Ag3PdCl8 (R-3m) was studied in HSE06 hybrid DFT, where its theoretical E_gap equals 0.00 eV.

BiSnSe (Cm) was studied in r2SCAN+rVV10, where its DOS at E_F with SOC equals 0.02 per eV per atom.

Within r2SCAN meta-GGA, Sc2Hf3Zn2 (R3m) is found to have a formation energy per atom of -0.14 eV per atom.

Within r2SCAN+rVV10, Na3Li2Br3Cl2 (I4/mmm) is found to have an energy offset between the first and second valence bands of 0.00 eV.

Within r2SCAN meta-GGA, Ni4Zn8In (I4/mmm) is found to have an avg. Bader charge (Ni) of -0.37 e, an avg. Bader charge (Zn) of 0.12 e and an avg. Bader charge (In) of 0.47 e.

In2Nb3S6 (R32) was studied in r2SCAN+rVV10, where its interband part of Im ε(ω) at a photon energy of 0.5 eV equals 4.0, its interband part of Im ε(ω) at a photon energy of 0.75 eV equals 5.2, its interband part of Im ε(ω) at a photon energy of 1 eV equals 3.1, its interband part of Im ε(ω) at a photon energy of 1.25 eV equals 1.3, its interband part of Im ε(ω) at a photon energy of 1.5 eV equals 3.9 and its interband part of Im ε(ω) at a photon energy of 2 eV equals 9.2.

Within r2SCAN shifted to the HSE06 gap, Er2Ru2O7 (Fd-3m) is found to have a direct contribution to the absorption coefficient at 589 nm of 9.7 per μm and an ideal PCE at 0.5 μm absorber thickness (direct transitions only) of 21.3 %.

Within r2SCAN meta-GGA, CuZn2F6 (P21/c) is found to have a volume per atom of 12.1 Å³/atom.

Within r2SCAN meta-GGA, Mg3CrTa3N8 (R-3m) is found to have a shortest Cr–N bond length of 2.08 Å, a shortest Ta–N bond length of 2.09 Å and a shortest Mg–N bond length of 2.20 Å.

MgNiCuZn (F-43m) was studied in r2SCAN meta-GGA, where its formation energy per atom equals -0.12 eV per atom.

Within r2SCAN meta-GGA, La5RuIn2 (Pbam) is found to have a width of the hyperbolic region of 0.00 eV and a mean imaginary dielectric constant ε₂ due to interband transitions at wavelengths of 800 to 2500 nm of 36.

TlAuSnS3 (P21/m) was studied in r2SCAN+rVV10, where its energy offset between the first and second valence bands equals 0.01 eV.

Mg8RuPt2 (Immm) was studied in r2SCAN meta-GGA, where its CIE L* equals 81, its a* (CIELAB colour) equals -3, its b* value equals 3 and its chroma (C*_ab) equals 4.

Within r2SCAN+U+rVV10 shifted to the HSE06 gap, CsAgFe2I8 (P-3) is found to have a refractive index for 589 nm light polarised normal to the c axis of 3.18 and a refractive index n_c at 589 nm of 2.93.

LuNiC2 (Amm2) was studied in r2SCAN meta-GGA, where its C 2p orbital occupancy per atom equals 3.3 and its centroid of the occupied C 2p PDOS (E_F = 0) equals -5.88 eV.

Within r2SCAN meta-GGA, Pd5Al (P-62m) is found to have a real permittivity ε′ at 633 nm of -9.0 and an imaginary part of the dielectric function at 633 nm of 19.

Within r2SCAN+U, Mg3MnO4 (Pmmm) is found to have a m*_DOS (electrons) of 0.36 m_e, an effective DOS N_c (T = 300 K) of 5.3e+18 per cm³, an energy offset of the next same-spin conduction band of 1.36 eV, an effective hole mass of 2.4 m_e, a hole density-of-states effective mass of 6.6 m_e and a valence band effective density of states N_v at 300 K of 4.3e+20 per cm³.

La2AgZn (Pmm2) was studied in r2SCAN meta-GGA, where its unscreened Drude plasma energy equals 3.57 eV, its minimum unscreened plasma energy over polarizations equals 3.41 eV, its lowest volume plasmon energy E_p equals 11.30 eV, its −Re(ε)/Im(ε) at a wavelength of 633 nm equals 0.42, its α_s (opaque sample) equals 37 % and its VLT (10 nm film) equals 27 %.

Sb3O4F (Cc) was studied in r2SCAN meta-GGA, where its electron effective mass at 11° from the c axis equals 0.89 m_e, its electron m* (∥ b) equals 1.6 m_e and its electron effective mass at 11° from the normal to the bc plane equals 4.1 m_e.

Within r2SCAN meta-GGA, Fe5Pd6Pt (Immm) is found to have a DOS at E_F with SOC of 0.58 per eV per atom.

Within r2SCAN meta-GGA, MgNbNi2 (P4/mmm) is found to have a Nb 4d PDOS at E_F (states/eV/Nb atom) of 0.92 and a Ni 3d PDOS at E_F (states/eV/Ni atom) of 0.55.

Sc3Zr2In3 (Immm) was studied in r2SCAN meta-GGA, where its maximum sphere-projected spin moment equals 0.36 Bohr magnetons.

Y3PtIn3Si2 (P-62m) was studied in r2SCAN meta-GGA, where its theoretical band gap including spin-orbit coupling equals 0.00 eV.

Within r2SCAN+U+rVV10, NaIn2VCl6 (Pnnm) is found to have an In quadrupolar coupling magnitude of 26.2 MHz, a highest NQR transition frequency for In of 4.29 MHz, an electric field gradient V_zz at V of 7.10 ×10²¹ V/m², a vanadium electric field gradient (EFG) asymmetry parameter of 0.24, a V quadrupolar coupling magnitude of 8.93 MHz and a highest NQR transition frequency for V of 1.90 MHz.